DFT results

Formula, System, Functional, Remark, "Core-level C 1s binding-energy shift (relative to C bonded to H, O and 2 C in gaseous iPrOH, after adding the adsorbate-free surface's work function) [eV]"
"CoSi2(111) (bare, Si-Co-Si termination)", "C atom (bonded to H, O and 2 C) of intact adsorbed iPrOH, surface coverage 0.91 nm⁻²", RPBE ΔSCF on r2SCAN+rVV10 geometries, not checked against measurements, -0.32